Simulation summary

Task: estimate the r2SCAN+rVV10 result for Ba6Pb2NF (Fm-3m).
Answer: electronic density of states at the Fermi level N(EF) 0.021 per eV per atom

Task: estimate the r2SCAN result for GaSn (Cmcm).
Answer: calculated band gap in the presence of spin-orbit coupling 0.00 eV

Task: estimate the r2SCAN+rVV10 result for FeC3O3S (P-1).
Answer: Bader volume averaged over Fe sites 9.8 Å^3, Bader volume averaged over C sites 10.4 Å^3, Bader volume averaged over O sites 19.2 Å^3 and Bader volume averaged over S sites 26.5 Å^3

Q: What does r2SCAN give for TaNi3Zn2 (P4/mmm)?
A: The C11 is 253 GPa, the C12 is 148 GPa, the C13 is 166 GPa, the C33 is 212 GPa, the C44 is 126 GPa and the C66 is 75.5 GPa.

Q: What does r2SCAN give for HfCu4Zn4 (I4/mmm)?
A: The Bader volume averaged over Hf sites is 13.4 Å^3, the Bader volume averaged over Cu sites is 13.9 Å^3 and the Bader volume averaged over Zn sites is 13.6 Å^3.

Q: What does r2SCAN give for Li8AuCd3 (Cm)?
A: The volume-specific absorption cross-section σ_abs/V of a small sphere in H₂O (400–700 nm) is 33 μm²/μm³ and the volume-specific absorption cross-section σ_abs/V of a small sphere in H₂O (700–1350 nm) is 2.0 μm²/μm³.

Q: What does r2SCAN+U give for Ba2VOF6 (Cc)?
A: The shear modulus is 30.0 GPa, the E is 77.5 GPa, the Poisson ratio is 0.29, the volumetric mass density is 4.96 g cm⁻³, the bulk modulus −V(∂P/∂V) is 62.3 GPa and the universal anisotropy is 0.22.

Q: What does r2SCAN give for LuCo4B4 (P42/nmc)?
A: The volume is 9 Å^3/atom.

Task: estimate the r2SCAN result for Hf3Ga (Cmcm).
Answer: Bader volume averaged over Hf sites 19.9 Å^3 and Bader volume averaged over Ga sites 22.4 Å^3

Q: What does HSE06 give for CH5N5O6PbS (P-1)?
A: The calculated minimum direct band gap is 4.12 eV, the calculated band gap in the presence of spin-orbit coupling is 3.97 eV and the calculated minimum vertical band gap in the presence of SOC is 4.10 eV.

Q: What does r2SCAN give for SrMg4Ir (Pmma)?
A: The ε2^inter(0.5 eV) is 103, the ε2^inter(0.75 eV) is 52, the ε2^inter(1 eV) is 31, the ε2^inter(1.25 eV) is 29, the ε2^inter(1.5 eV) is 18 and the ε2^inter(2 eV) is 11.

Q: What does r2SCAN give for LiPuO2(AsO4) (P-1)?
A: The hole mass mh at 4 degrees from [111] is 2.8 m₀ and the hole mass mh at 22 degrees from [1−10] is 41 m₀.

Task: estimate the r2SCAN result for Cu6AgSn (P-6m2).
Answer: volume-specific absorption cross-section σ_abs/V of a small sphere in H₂O (400–700 nm) 21 μm²/μm³ and volume-specific absorption cross-section σ_abs/V of a small sphere in H₂O (700–1350 nm) 2.1 μm²/μm³

Task: estimate the r2SCAN+U+rVV10 result for KAg2VBr6 (P1).
Answer: magnetic moment at the V site 1.88 μB

Task: estimate the r2SCAN result for Li2ZnPdF8 (Cmmm).
Answer: m*h,a 1.2 m₀, hole effective mass along [001] 3.3 m₀ and effective hole mass parallel to b 26 m₀

Q: What does r2SCAN give for YCuIn (P-62m)?
A: The average QTAIM charge of Y is 1.61 e, the average QTAIM charge of Cu is -1.08 e and the average QTAIM charge of In is -0.53 e.

Q: What does r2SCAN give for TiAgZn (P4/nmm)?
A: The unscreened Drude ħω_p is 3.99 eV, the lowest of the three principal unscreened plasma energies is 2.90 eV, the lowest plasmon energy is 11.98 eV, the plasmonic FOM (−Re ε/Im ε) at 633 nm is 0.30, the solar energy absorption of an opaque layer is 35 % and the luminous transmittance of a 10 nm thick film is 22 %.

Task: estimate the r2SCAN result for Ca5PdGa2 (I4/mcm).
Answer: N_3d(EF) of Ca in states/(eV·Ca atom) 0.48, N_4d(EF) of Pd in states/(eV·Pd atom) 0.10, N_4s(EF) of Ga in states/(eV·Ga atom) 0.035 and N_4p(EF) of Ga in states/(eV·Ga atom) 0.85

Q: What does r2SCAN give for Sc8C3OS4 (R-3m)?
A: The bulk resistivity times mean free path along the axis where the product is largest is 22.3 ×10⁻¹⁶ Ω m².

Task: estimate the r2SCAN result for VCoNiIr (Pmmm).
Answer: nearest-neighbour bond length d(Co–Ni) 2.56 Å and nearest-neighbour bond length d(V–Ir) 2.56 Å

Task: estimate the r2SCAN result for AcBiO4 (I41/a).
Answer: nearest-neighbour bond length d(Bi–O) 2.01 Å and nearest-neighbour bond length d(Ac–O) 2.58 Å

Q: What does r2SCAN+rVV10 give for Cs3Sn2Br7 (I4/mmm)?
A: The ΔE(VB1–VB2) is 0.42 eV.

Q: What does r2SCAN give for BiZr3F15 (P-1)?
A: The conduction-band effective mass is 11.00 m₀.

Task: estimate the r2SCAN result for VRhIrGa (I-4m2) (remark: metallic, and in good metals electrons carry most of the heat).
Answer: ratio of bulk modulus to shear modulus 2.60, longitudinal sound velocity vL 5.44 km s⁻¹, transverse wave speed cT 2.74 km s⁻¹, mean sound velocity vm 3.08 km s⁻¹, Debye temperature TD 383 K and theoretical minimum κL 1.1 W m-1 K-1

Task: estimate the r2SCAN+U+rVV10 result for CuC2O4·3H2O (Pcca).
Answer: calculated band gap 2.0 eV

Q: What does r2SCAN give for Ca2CuF6 (Cmce)?
A: The bulk elastic modulus is 86 GPa.

Task: estimate the r2SCAN result for VMo4Ir5 (P4/mmm).
Answer: N_3d(EF) of V in states/(eV·V atom) 1.33, N_4d(EF) of Mo in states/(eV·Mo atom) 0.57 and N_5d(EF) of Ir in states/(eV·Ir atom) 0.35

Q: What does r2SCAN give for Pd2PtAu9 (P4/mmm)?
A: The colour parameter L* is 78, the a* coordinate in CIELAB color space is 7, the b* (CIELAB color) is -1 and the C* is 7.

Q: What does r2SCAN+rVV10 give for C11H10N2 (P-1)?
A: The Bader volume averaged over C sites is 10.7 Å^3, the Bader volume averaged over H sites is 6.7 Å^3 and the Bader volume averaged over N sites is 13.7 Å^3.

Task: estimate the r2SCAN result for Cr3SnN (P-4m2).
Answer: Cr 3d orbital occupancy per atom 4.9, chromium 3d band centre (filled states only, Fermi level at zero) -2.40 eV, Sn 5s orbital occupancy per atom 1.4, tin 5s band centre (filled states only, Fermi level at zero) -8.64 eV, Sn 5p orbital occupancy per atom 3.1 and tin 5p band centre (filled states only, Fermi level at zero) -3.66 eV

Q: What does r2SCAN give for Cr5Rh6As (Immm)?
A: The maximum integrated spin magnetization within an atomic sphere is 2.94 μB.

Task: estimate the r2SCAN+U+rVV10 result for TlCr2Br6 (P-31m).
Answer: ΔEf -0.9 eV per atom